Computed values

| Crystal | Space group | System | Method | Conduction band minimum below the vacuum level [eV] |
|---|---|---|---|---|
| InGa2Al2Sb5 | R3m | (11-20) surface, 8.9 Å film | GGA-PBE | 3.93 |
| HfSiC2(11-20) surface | R3m, #160 | film thickness 4.9 Å | GGA-PBEsol | 3.70 |